Computed values

Task: estimate the DD-RSH-CAM result for Sr_Zn in MgZn7Se8 (F-43m) (atomically ordered alloy, substitution at the 4b Wyckoff site, 4 neighbouring Se atoms, average site–Se distance 2.47 Å) (remark: a charge may not be stable).
Answer: charge-state transition level (2+/0) referenced to the VBM 0.18 eV and charge-state transition level (2+/0) under the CBM 3.02 eV